DFT results

With r2SCAN meta-GGA, we obtain for ScZrRh2 in P4/mmm a unit-cell parameter a of 4.632 angstrom and a cell parameter along the c axis of 3.200 angstrom.

With HSE06 hybrid DFT, we obtain for In$_2$K$_3$Br$_5$ in #139 a unit-cell parameter a of 4.721 angstrom, a cell parameter along the c axis of 33.38 angstrom, a ρ$_{calc}$ of 3.332 g/cm^3, an average nearest-neighbor distance of 3.332 angstrom and a minimum nearest-neighbour distance of 3.326 angstrom.